DFT results

SG4 predicts that Al6AsN5 [P31m] has a 50th-percentile optical transition energy of 6.599 eV and an energy of mixing ΔE_mix (reference states: AlN and AlAs, both in space group P63mc) of 148.2 meV/atom.
MVS predicts that Cu3PS4 [I-42m] has a 50th-percentile optical transition energy of 4.739 eV.
HSE06 predicts that SiP [Pnnm] has a 50th-percentile optical transition energy of 5.070 eV.
HSE06 predicts that OsIn3 [P42/mnm] has a 50th-percentile optical transition energy of 3.596 eV.
DD-r2SCANH gives Na3BiO4 [I4/mmm] a 50th-percentile optical transition energy of 7.503 eV.
RS-DDH predicts that ScGa3Al2N6 [P2] has a 50th-percentile optical transition energy of 8.551 eV.
HSE06 predicts that Pb2MoO5 [I4mm] has a 50th-percentile optical transition energy of 7.378 eV.
HSE06 gives LaLuW3O12 [Cc] a 50th-percentile optical transition energy of 9.660 eV.
r2SCAN predicts that BaTiAs2O8 [P-3] has a 50th-percentile optical transition energy of 8.510 eV.
r2SCAN gives Mo3SiGe5 [C2] a 50th-percentile optical transition energy of 2.233 eV and an energy of mixing ΔE_mix (reference states: MoSi2 and MoGe2, both in space group P6222) of 15.49 meV/atom.
HSE06 predicts that BaSnF6 [R-3m] has a 50th-percentile optical transition energy of 16.40 eV.
HSEsol predicts that SiSbTe3 [R-3] has a 50th-percentile optical transition energy of 2.667 eV.
M06-2X predicts that Se2Te [C2] (remark: doubtful) has a 50th-percentile optical transition energy of 4.821 eV.
RS-DDH predicts that TeSeO4 [Pmc2_1] has a 50th-percentile optical transition energy of 8.731 eV.
r2SCAN0 predicts that Na4La2TcReN8 [C2] has a 50th-percentile optical transition energy of 6.790 eV.
M08-SO predicts that ordered ZnSe0.125Te0.875 [Pmm2] has a 50th-percentile optical transition energy of 6.882 eV.